{"formula": "fluorite CaF2", "case": "molybdenum at the calcium position", "xc": "HSE", "remark": "this charge state isn't settled", "shortest Mo–F bond length, q = -3 [Å]": 2.59, "Δr(Mo) from the lattice site, q = -3 [Å]": 0.55}